First-principles data

Task: estimate the optB88-vdW result for trigonal GeTeSe (No. 156).
Answer: electronic density of states near the Fermi level (within about 0.4 eV) 0.582 states/eV per atom

Task: estimate the LDA result for ZrSc3Mo6Cr2 (R3m).
Answer: electronic density of states near the Fermi level (within about 0.4 eV) 1.027 states/eV per atom

Q: What does HSE06 give for orthorhombic Mn$_{2}$LaGe$_{2}$N (No. 65) (biaxially strained by -2% in the (001) plane)?
A: The electronic density of states near the Fermi level (within about 0.4 eV) is 0.389 states/eV per atom, the maximum atom-resolved spin moment is 3.664 Bohr magnetons, the elastic strain energy is 7.217 meV per atom and the avg. in-plane stress (+ = tension) is -3.400 GPa.

Task: estimate the BEEF-vdW result for Ga3AlSeTe3S2 (Cm).
Answer: electronic density of states near the Fermi level (within about 0.4 eV) 0.087 states/eV per atom

Q: What does PBEsol+D3(BJ) give for orthorhombic AlZn$_{2}$ (No. 63)?
A: The electronic density of states near the Fermi level (within about 0.4 eV) is 0.289 states/eV per atom.

Task: estimate the PBEsol result for B5AlN4As2 (P3m1).
Answer: electronic density of states near the Fermi level (within about 0.4 eV) 0.110 states/eV per atom

Q: What does rVV10 give for Pt5S3Se5Te2 (P3m1) (at 4 GPa)?
A: The electronic density of states near the Fermi level (within about 0.4 eV) is 0.312 states/eV per atom.

Q: What does r²SCAN+rVV10 give for orthorhombic WMn$_{3}$B$_{8}$ (No. 69)?
A: The electronic density of states near the Fermi level (within about 0.4 eV) is 0.340 states/eV per atom, the spin polarization ratio near the Fermi energy is 28.27 % and the maximum atom-resolved spin moment is 3.373 Bohr magnetons.

Q: What does r2SCAN give for tetragonal Co$_{2}$LiGe (No. 139)?
A: The electronic density of states near the Fermi level (within about 0.4 eV) is 0.616 states/eV per atom.

Q: What does PBEsol+D3(BJ) give for In6AsP2Sb3 (C2/m)?
A: The electronic density of states near the Fermi level (within about 0.4 eV) is 0.483 states/eV per atom.

Q: What does LDA give for tetragonal MoWSi$_{4}$ (No. 123)?
A: The electronic density of states near the Fermi level (within about 0.4 eV) is 0.131 states/eV per atom.

Task: estimate the r2SCAN result for tetragonal Sc$_{3}$SiO (No. 127).
Answer: electronic density of states near the Fermi level (within about 0.4 eV) 0.565 states/eV per atom